Simulation summary

* hexagonal KMo6N9 (P-62m, No. 189): r²SCAN magnetic moment 0.00 μB/atom
* triclinic Ag32Cu15Ga2O4(PO4)15 (P1, No. 1): r²SCAN magnetic moment 0.00 μB/atom
* triclinic EuAg7ZnIn7Te12Se4 (P1, No. 1): r²SCAN+rVV10 (remark: the magnetic order is undecided) magnetic moment 0.22 μB/atom
* trigonal Mg2CdSe3 (P-3m1, No. 164): r²SCAN magnetic moment 0.00 μB/atom
* Y2BiN (P4/nmm): r²SCAN magnetic moment 0.00 μB/atom
* orthorhombic Li3Mn3O8 (Pmna, No. 53): r²SCAN magnetic moment 0.57 μB/atom
* NaCl-type TmP: r²SCAN (remark: 4f moments left out) magnetic moment 0.00 μB/atom
* GaTiV2N2 (P3m1): r²SCAN magnetic moment 0.00 μB/atom